Computed values

| compound | space group | case | functional | remark | result | experimental value |
|---|---|---|---|---|---|---|
| Sn₂PtS₆ | P3̄m1 | - | LDA | - | calculated band gap 0.5 eV | - |
| KCoP₂O₇ | P1̄ | - | PBE+U | - | volume 13 Å³/atom | - |
| Ge₃Si₃N₈ | Imm2 | ε_biax = -1.5% in the (001) plane | LDA | - | static dielectric constant 14 | - |
| HgZn₃S₄ | P3m1 | ε_biax = -2% in the (101̄0) plane | PBEsol | - | volume 20 Å³/atom | - |
| MgCd₃ZnTe₅ | Cm | - | SevenNet-l3i5 (machine-learned potential) | - | volume 35 Å³/atom | - |
| tetragonal BaFe₂As₂ | I4/mmm | uniaxial strain ε = +0.8% along [001] | PBE | - | calculated band gap 0.0 eV | unstrained BaFe2As2 (phase not stated): band gap = 0 eV (a metal, no gap) |
| Se | P3₁21 | (0001) in-plane biaxial strain of -2.4%, no out-of-plane cell relaxation | r²SCAN+D3(BJ) | doubtful: it relaxed to a cell whose proportions differ from the given one's by over 8% | energy relative to the unstrained cell 3.741 meV/atom; mean in-plane stress, positive in tension -0.841 GPa | - |
| InAlO₃ | R3 | - | PBEsol | doubtful | hole mass (harmonic mean over directions) 2.671 m_e | - |